DFT results

Na3LiCl2I2 in #5
functional: LDA
remark: doubtful: it includes the strain energy of another functional's geometry
energy of mixing from Li2ClI and Na2ClI in the I-42d structure: -1.345 meV/atom